DFT results

DFT (PBEsol) run on tetragonal Hf1 Ru2 Y1 (P4/mmm, tetragonal) finished: V/N = 17.7 Å³/atom
DFT (PBEsol) run on In4AlP3Sb2 (Imm2), at 2 GPa finished: computed lowest direct bandgap = 0.191 eV
mBJ run on CuHg2AlSe3S (Cm) finished: computed band-gap energy = 0.61 eV
DFT-LDA run on tetragonal Al2 S1 Te2 (I41md, tetragonal) finished: formation enthalpy = -0.57 eV/atom